Computed values

Mn9Si7N16 [P-4] by r2SCAN => largest atomic moment 3.77 μB, magnetisation 0.10 T, size of the spin polarisation at Fermi level 100 %, lead of parallel spins over the best other order -346 meV per magnetic atom
MnCrOF2 [P1] by r²SCAN+U => energy of formation -2.50 eV/atom
AlMoO3 [P63/mmc] by r²SCAN+U => gain of the lowest order found, collinear or not, over the try's own 0.0 meV per magnetic atom, gain of a non-collinear order with the crystal held 10.1 meV per magnetic atom, gain of a non-collinear order over the lowest collinear one 0.0 meV per magnetic atom, gain of a non-coplanar order over the lowest flat or collinear one 0.0 meV per magnetic atom, lead of the lowest order, collinear or not, over parallel spins 81 meV per magnetic atom, magnetisation with spins free to turn 0.00 T
Al3PS6 [P31m] by r²SCAN+rVV10 => volume 21.6 Å³/atom
BiAlSe2F4 [P-1] by r²SCAN+rVV10 => volume 18.6 Å³/atom
Na3VH6 [P21/c] by r²SCAN+rVV10 => density 1.81 g/cm³, energy above competing phases 67 meV/atom, cohesive energy 2.44 eV/atom
Y5C [C2/m] by r2SCAN => largest atomic moment 0.38 μB, magnetisation 0.00 T, size of the spin polarisation at Fermi level 0.00 %, lead of parallel spins over the best other order -21 meV per magnetic atom
Cu2MgO4 [Fd-3m] by r²SCAN+U => density 5.01 g/cm³